Computed values

At the r2SCAN level, Au1 Fe4 Ti1 (#216) shows an absorption of a small sphere in water (400 to 700 nm) of 14 μm²/μm³ and an absorption of a small sphere in water (700 to 1350 nm) of 3.8 μm²/μm³. According to r2SCAN, Hf2BiSb (P4mm) has an absorption of a small sphere in water (400 to 700 nm) of 13 μm²/μm³ and an absorption of a small sphere in water (700 to 1350 nm) of 5.7 μm²/μm³. According to r2SCAN, Au1 S2 Se1 Sn4 (#10) has an absorption of a small sphere in water (400 to 700 nm) of 13 μm²/μm³ and an absorption of a small sphere in water (700 to 1350 nm) of 4.5 μm²/μm³. According to r2SCAN, As2 La1 Pt2 (#129) has an absorption of a small sphere in water (400 to 700 nm) of 16 μm²/μm³ and an absorption of a small sphere in water (700 to 1350 nm) of 7.4 μm²/μm³. At the r2SCAN level, Ca2PdCu4As3 (P-4m2) shows an absorption of a small sphere in water (400 to 700 nm) of 17 μm²/μm³ and an absorption of a small sphere in water (700 to 1350 nm) of 7.3 μm²/μm³. According to r2SCAN, As1 Ca1 Pt5 (#148) has an absorption of a small sphere in water (400 to 700 nm) of 14 μm²/μm³ and an absorption of a small sphere in water (700 to 1350 nm) of 4.0 μm²/μm³. At the r2SCAN level, Mg2NiAu8 (Immm) shows an absorption of a small sphere in water (400 to 700 nm) of 20 μm²/μm³ and an absorption of a small sphere in water (700 to 1350 nm) of 3.5 μm²/μm³. According to r2SCAN, Hf3Rh2CuZn3 (P-62m) has an absorption of a small sphere in water (400 to 700 nm) of 15 μm²/μm³ and an absorption of a small sphere in water (700 to 1350 nm) of 5.5 μm²/μm³.